DFT results

Q: What does r²SCAN give for half-Heusler ScPdBi (space group F-43m)?
A: The elastic tensor component C11 is 141 GPa, the elastic tensor component C12 is 74.6 GPa and the elastic tensor component C44 is 47.7 GPa.

Q: What does r²SCAN give for CrAu4 (space group I4/m, no. 87)?
A: The largest phonon frequency in the Brillouin zone is 183 cm^-1, the mean vibrational frequency is 104 cm^-1, the Debye temperature θD from the average phonon frequency is 199 K, the largest gap in the phonon spectrum is 24 cm^-1, the energy of zero-point lattice vibrations is 19.3 meV/atom and the specific heat cv at 298 K is 0.145 J/(g K).

Task: estimate the HSE06 + SOC result for holes in MgCd2S3 (space group Imm2).
Answer: thermoelectric power at room temperature and a carrier density of 1e+18 cm⁻³ 558 μV/K, thermoelectric power at room temperature and a carrier density of 1e+19 cm⁻³ 364 μV/K, thermoelectric power at room temperature and a carrier density of 1e+20 cm⁻³ 196 μV/K and thermoelectric power at room temperature and a carrier density of 1e+21 cm⁻³ 82 μV/K

Q: What does r²SCAN give for weberite-type Dy3TaO7 (space group C2221, no. 20)?
A: The effective LO phonon energy ħω_LO is 71 meV.

Task: estimate the r²SCAN+rVV10 and r²SCAN result for Cs2Te3 (space group Cmc21) (remark: signs depend on the cell's orientation).
Answer: piezoelectric stress constant (e15) 0.35 C/m2, piezoelectric stress constant (e24) -0.03 C/m2, piezoelectric stress constant (e31) 0.37 C/m2, piezoelectric stress constant (e32) 0.14 C/m2 and piezoelectric stress constant (e33) 0.34 C/m2

Q: What does r²SCAN+rVV10 give for Ba2Ti3S8 (space group C2/m, no. 12) (remark: without LO-TO splitting)?
A: The maximum zone-center phonon frequency (no LO-TO splitting) is 365 cm^-1.

Q: What does r²SCAN give for MgSiAsP (space group Cc) (remark: signs depend on the cell's orientation)?
A: The piezoelectric stress constant (e31) is -0.25 C/m2, the piezoelectric stress constant (e32) is 0.25 C/m2, the piezoelectric stress constant (e33) is 0.00 C/m2 and the piezoelectric stress constant (e35) is 0.03 C/m2.

Q: What does r²SCAN+U give for CaFeF5 (space group P21/c, no. 14) (at T = 300 K)?
A: The lattice thermal conductivity κL in the a direction is 1.7 W/(m K), the κL along b is 1.9 W/(m K) and the phonon thermal conductivity parallel to c is 1.9 W/(m K).

Task: estimate the HSE06 + SOC result for rock-salt PbSe.
Answer: σ/τ (undoped, 300 K) 0.078 ×10¹⁸ per Ω m s, σ/τ (undoped, 600 K) 0.81 ×10¹⁸ per Ω m s and σ/τ (undoped, 900 K) 2.5 ×10¹⁸ per Ω m s

Q: What does r²SCAN give for SrRh2(SeO3)4 (space group P2/m, no. 10) (at T = 600 K)?
A: The wavenumber below which vibrational modes carry 50% of the heat current is 58 cm^-1 and the wavenumber below which vibrational modes carry 90% of the heat current is 226 cm^-1.

Task: estimate the r²SCAN result for Np(P2S6)2 (space group I41/a, no. 88).
Answer: mean on-site force constant Φii of Np 163 N/m, mean on-site force constant Φii of P 369 N/m and mean on-site force constant Φii of S 161 N/m

Q: What does r²SCAN + SOC give for Cu2CdSiTeSe3 (space group Cm, no. 8) (remark: The undoped crystal's own electrons and holes change the coefficient by 10 μV/K or more up to 10¹⁸ per cm³ at 600 K and up to 10¹⁹ at 900 K, and the second set's often at heavier doping and lower temperature too. Those values, of which some even have their sign reversed, hang on the gap, and on giving electrons and holes the same relaxation time. r2SCAN usually makes a gap too narrow. HSE06 gives these bands a gap of 1.28 eV)?
A: The carrier concentration n = p in the undoped material at 600 K is 3.5e+16 cm⁻³ and the carrier concentration n = p in the undoped material at 900 K is 6.7e+17 cm⁻³.